When Ni4Se3S (space group Pmn21) is calculated with r2SCAN, the mean Ni Bader volume is 12.2 Å³, the mean Se Bader volume is 21.4 Å³ and the mean S Bader volume is 18.2 Å³.
We ran r2SCAN on YMg4Cu (space group Cmmm) and found that its mean Y Bader volume is 18.5 Å³, its mean Mg Bader volume is 18.5 Å³ and its mean Cu Bader volume is 39.7 Å³.
When TlNpGeSe3 (space group P21/m) is calculated with r2SCAN+rVV10, the mean Tl Bader volume is 31.6 Å³, the mean Np Bader volume is 21.8 Å³, the mean Ge Bader volume is 19.5 Å³ and the mean Se Bader volume is 33.9 Å³.
When MnTaO3F (space group P-1) is calculated with r2SCAN+U, the mean Mn Bader volume is 10.7 Å³, the mean Ta Bader volume is 9.6 Å³, the mean O Bader volume is 14.6 Å³ and the mean F Bader volume is 13.5 Å³.
We ran r2SCAN on Sc5CAs2 (space group Pbam) and found that its mean Sc Bader volume is 12.9 Å³, its mean C Bader volume is 20.1 Å³ and its mean As Bader volume is 30.0 Å³.
When Rb2CoRh2S4 (space group Fmmm) is calculated with r2SCAN, the mean Rb Bader volume is 27.2 Å³, the mean Co Bader volume is 12.7 Å³, the mean Rh Bader volume is 19.3 Å³ and the mean S Bader volume is 26.4 Å³.
We ran r2SCAN on BeCdSi2As4 (space group I-4) and found that its mean Be Bader volume is 2.9 Å³, its mean Cd Bader volume is 21.4 Å³, its mean Si Bader volume is 13.8 Å³ and its mean As Bader volume is 29.8 Å³.
We ran r2SCAN+rVV10 on Au2InSnBi (space group C2/m) and found that its mean Au Bader volume is 25.1 Å³, its mean In Bader volume is 20.9 Å³, its mean Sn Bader volume is 23.7 Å³ and its mean Bi Bader volume is 29.2 Å³.
We ran r2SCAN+rVV10 on KFeZrSe3 (space group P21/m) and found that its mean K Bader volume is 20.9 Å³, its mean Fe Bader volume is 13.4 Å³, its mean Zr Bader volume is 13.7 Å³ and its mean Se Bader volume is 32.8 Å³.
When Ca2ZnO3 (space group Immm) is calculated with r2SCAN, the mean Ca Bader volume is 11.1 Å³, the mean Zn Bader volume is 10.2 Å³ and the mean O Bader volume is 14.0 Å³.
When IrAg2Ga8 (space group C2/m) is calculated with r2SCAN, the mean Ir Bader volume is 22.6 Å³, the mean Ag Bader volume is 19.8 Å³ and the mean Ga Bader volume is 16.6 Å³.
When Ba2LaF7 (space group P21/c) is calculated with r2SCAN, the mean Ba Bader volume is 22.7 Å³, the mean La Bader volume is 18.0 Å³ and the mean F Bader volume is 14.4 Å³.